Formula; Symmetry; System; Method; Remark; Result; lab value
ordered NiGe0.5Si0.5; Pmn21, orthorhombic; -; PET-OMat-S (machine-learned potential); -; lowest zone-center optical phonon frequency (negative if imaginary) 122.5 1/cm; -
LuZrPt2Au2; Cm; -; PBE; -; "mass density 15.34 g/cm^3; average nearest-neighbor distance 2.844 Å; unit cell dimension a 9.544 Å; lattice parameter b 3.582 Å; lattice constant c 7.170 Å; conventional unit cell angle β 111.9 °"; -
zinc-blende Si0.5Ge0.5; -; (110) slab, film thickness: 11.8 Å, termination: H; optB88-vdW; -; ionisation energy 4.6 eV; -
ZrO2; Pca21, orthorhombic; (100) slab, 5.3 Å thick film; PBE; doubtful: it includes the strain energy of another functional's geometry; surface energy per unit area 1.2 J m-2; ZrO2 (monoclinic, P21/c): mean surface energy = 3.4 J/m² (surface enthalpy, anhydrous surface, averaged over facets, calorimetry on nanoparticles)
PbZr2Si; Pmn21, orthorhombic; -; PBE; -; "unit cell dimension a 3.991 Å; lattice parameter b 7.511 Å; lattice constant c 5.742 Å; mass density 8.060 g/cm^3; average nearest-neighbor distance 2.771 Å; separation of the closest pair of atoms 2.721 Å"; -
GaNbC2; P-3m1, trigonal; (11-20) slab, 7.0 Å thick film; PBEsol; -; density of states N(E) averaged over approximately E_F ± 0.2 eV 0.255 states/eV per atom; -
NiCoGeSi; Pmc21, orthorhombic; -; SevenNet-0 (machine-learned potential); -; "G_VRH 41.88 GPa; Hill-averaged Young's modulus 115.6 GPa"; -
pyrite-type MgTe2; Pa-3; (111) surface, 4.1 Å film; LAK; doubtful: it includes the strain energy of another functional's geometry; surface energy per unit area 0.8 J m-2; -
Ta2CN; P3m1, trigonal; neutral missing tantalum atom (next to 3 C and 1 N), 36-atom supercell, referenced to the pure elements; r2SCAN; -; ΔE_f 3.2 eV; -
stibnite Sb2S3; Pnma; sheet, 2 layers; HSE06@PBE; -; ionisation energy 5.8 eV; -
CoNiCuPd; Pmm2; -; PBE; -; volume 12 Å³ per atom; -
SnGeSi4; P3m1, trigonal; (11-20) slab, film thickness: 8.1 Å, termination: H; SCAN; -; CBM depth below vacuum 3.4 eV; -
VTiLa6O12; P-62m, hexagonal; -; LAK; -; net magnetization 0.1 Bohr magnetons per atom; -
ordered Hg0.25Zn0.75S; P3m1, trigonal; bromine at the sulfur position (site 4 of 4), with 6.25% bromine and +0.75% equibiaxial strain parallel to (0001) in the ordered crystal's frame; PBE; -; "theoretical width of the largest electronic gap close to E_F 0.549 eV; theoretical occupied-unoccupied gap 0.000 eV"; -
CdAg3; P63/mmc, hexagonal; -; PBEsol; -; density of states N(E) averaged over approximately E_F ± 0.2 eV 0.226 states/eV per atom; -
ordered Ga0.5Al0.5As0.5Sb0.5; P3m1, trigonal; (11-20) slab, 6.2 Å thick film; LAK; -; theoretical band-gap energy 0.6 eV; -
NbMoS2Se2; P3m1; neutral Se vacancy (next to 3 Nb), 24-atom cell, from the pure elements; PBE+D3(BJ); -; ΔE_f 2.3 eV; -
LaRbCl4; R-3m, rhombohedral; -; PET-OMAD-S (machine-learned potential); -; B_0 40 GPa; -
ordered TiSi0.5Ge0.5; Pmmm, orthorhombic; aluminum at the germanium position, -1.2% biaxial strain in the (100) plane (indexed on the ordered cell), 1 in 8; PBE; -; ΔE_sub 0.1 eV; -
GeBiSbTe4; R3m, rhombohedral; neutral missing tellurium atom (next to 3 Ge and 3 Sb), 28-atom supercell, referenced to the pure elements; SevenNet-0 (machine-learned potential); doubtful: it includes the strain energy of another functional's geometry; ΔE_f 1.2 eV; -
BiSbSeTe2; -; neutral Te-on-Bi antisite in a sheet, 20-atom cell; PBEsol; doubtful; work function 4.6 eV; -
VTiGe2Si2; C2, monoclinic; (100) slab, 8.3 Å thick film; PBEsol; -; surface energy per unit area 1.8 J m-2; -
ordered Al0.25In0.75Sb0.75As0.25; R3m, rhombohedral; -; r2SCAN; doubtful: it includes the strain energy of another functional's geometry; ΔH_mix relative to In4Sb3As (P-43m) and Al4Sb3As (P-43m) 6.283 meV per atom; -
ordered BaMo0.5W0.5O4; I-4, tetragonal; -; PBEsol; doubtful; hole effective mass m_h* harmonically averaged over directions 3.000 m_0; -
Sn8CuAu; C222, orthorhombic; -; PW91; -; density of states N(E) averaged over approximately E_F ± 0.2 eV 0.447 states/eV per atom; -
Zn3Nb; -; film, in (111) orientation,, t ≈ 9 Å, outermost Zn atoms replaced with Ag; PBE; -; "average nearest-neighbor distance 2.721 Å; thickness between the outermost atoms 7.404 Å; separation between a replacement atom and the closest atom in the rest of the thin film 2.816 Å"; -
Ag3Ca; Pm-3m, cubic; -; PBE; -; B_0 53 GPa; -
GaBO2S; Ima2, orthorhombic; (010) slab, 9.0 Å thick film; HSE06@PBE; -; CBM depth below vacuum 4.9 eV; -
ScInTe3; Cm, monoclinic; atomically thin sheet, 2 layers thick; PBE+D3(BJ); doubtful; work function 4.7 eV; -
AlZnScO4; R3m, rhombohedral; -; PBEsol; without LO-TO splitting; highest optical phonon frequency at Γ 693 1/cm; -
PbSi5Ge3C3; Cm; -; r2SCAN; -; theoretical band-gap energy 0.0 eV; -
CsSbP2O8; P-3, trigonal; nitrogen at the oxygen position (4-fold site), x_N = 12.5%; PBEsol+D3(BJ); -; "cell spin magnetic moment 1 Bohr magnetons; largest on-site spin moment 0.292 Bohr magnetons"; -